Calculated properties

When the initial uptake of (2,4-dimethylpentadienyl)(ethylcyclopentadienyl)ruthenium after the inhibitor aniline (100 Pa; a layer with a one-molecule gap in each cell wherever it stays) on bare TiN(100) compared with a-Si$_3$N$_4$ terminated by 4.3 NH$_2$ and 4.3 NH groups per nm² (precursor gas at 10 Pa) is calculated with transition-state theory on rev-vdW-DF2//r2SCAN+rVV10 (no better than guessing on published processes) (remark: this method missed its lab check on sticking probabilities; first steps on ideal surfaces, not a film's selectivity; one patch of a glass that a learned potential made; the slab has a lower form; this approach missed its lab check on selectivity; uptake on Si3N4 may be too low; uptake on TiN(100) is rough), the log10 of the uptake rate on TiN(100) over that on Si3N4 (250 °C) is -27.8 and the log10 of the uptake rate on TiN(100) over that on Si3N4 (350 °C) is -24.3.